DFT results

When tetragonal CdZn<sub>2</sub>STe<sub>2</sub> (space group I-4m2) is calculated with vdW-DF-C09, the calculated band gap is 0.91 eV. When rhombohedral Sb<sub>2</sub>Se<sub>2</sub>Te (space group R-3m) (at 1.5 GPa) is calculated with HSE03, the calculated band gap is 0.43 eV. When hexagonal TaRhRu (space group P6<sub>3</sub>/mmc) is calculated with r2SCAN, the calculated band gap is 0.00 eV. When tetragonal Nb<sub>7</sub>Mo (space group I4/mmm) is calculated with OFR2, the calculated band gap is 0.00 eV. We ran LDA on Cs2NaAsBr6 (space group Fm-3m) (on the lattice of Cs2NaInBr6) and found that its calculated band gap is 2.30 eV. We ran HSE06 on tetragonal Ga<sub>4</sub>As<sub>2</sub>BiP (space group I-4) and found that its calculated band gap is 0.68 eV. We ran DD-r²SCANH on triclinic Cs<sub>2</sub>Na<sub>2</sub>ZrS<sub>3</sub>Se (space group P1) and found that its calculated band gap is 5.29 eV. When cubic LiAlSi (space group F-43m) is calculated with revTPSS, the calculated band gap is 0.00 eV. When rhombohedral Al4C3 (space group R-3m) is calculated with r²SCAN0, the calculated band gap is 3.14 eV. When Al4C3 (R-3m) is measured, the band gap is 2.0 eV (approximate value). We ran WC on orthorhombic NbTa<sub>2</sub>Mo<sub>3</sub> (space group Amm2) and found that its calculated band gap is 0.00 eV. When Ca6PtAg (space group Amm2) (+2.25% uniaxial strain along [010], other dimensions held) is calculated with HSE12+SOC, the calculated band gap is 0.00 eV. We ran vdW-DF3-opt2 on trigonal Bi<sub>4</sub>S<sub>4</sub>I<sub>3</sub>Cl (space group P3m1) and found that its calculated band gap is 1.68 eV.